{"compound": "Ti2TaAlC2", "space_group": "P-3m1", "system": "Si substituting for C (next to 3 Ta and 3 Ti), 1 in 16", "method": "r2SCAN", "substitutional energy [eV]": 4.20}
{"compound": "Rb2K2Zn2SiGe", "space_group": "Amm2, No. 38", "method": "vdW-DF2", "bulk elastic modulus [GPa]": 14}
{"compound": "PdNi2Zn3", "space_group": "P4/mmm, No. 123", "system": "(110)-oriented surface, 3.9 Å film", "method": "PBEsol", "work function [eV]": 4.63}
{"compound": "Gd2Ge2O7", "space_group": "C2/m, No. 12", "system": "(110)-oriented surface, 16.6 Å film", "method": "SCAN+rVV10", "max. atomic spin moment ms [μB]": 6.833}